W3GeSi5(110) surface (space group I4mm, #107), t_film = 6.8 Å / GGA-PBEsol / surface formation energy: 2.4 J/m2
Ca4Mg(110) surface (space group P-421c, #114), t_film = 5.0 Å / MEAM (force field) / surface formation energy: 0.4 J/m2